Simulation summary

crystal, system, theory, remark, bulk-referenced ionization potential on the side with the higher vacuum level [eV], ionization energy from the bulk VBM at the surface with the lower vacuum level [eV]
a free-standing (001) film of 8 cation layers cut from monoclinic (P21/c) Hf0.5Zr0.5O2, "Hf and Zr in alternate planes, bare", one-shot HSE06 on r2SCAN+rVV10 orbitals and geometries, this method missed its lab check; the k-mesh can miss a band edge, 8.48, 8.31